Computed values

Compound	Space group	Method	C11 [GPa]	C12 [GPa]	C13 [GPa]	C22 [GPa]	C23 [GPa]	C33 [GPa]
monoclinic Cu2MnSnTeSe3	Cm, no. 8	r2SCAN+rVV10	94.7	33.5	50.6	95.6	51.4	78.3